DFT results

monoclinic CsBa [C2/m, monoclinic]; DFT-PBEsol; minimum first-shell coordination distance d_min of Cs: 4.398 Å; maximum first-shell bond length around cesium: 5.158 Å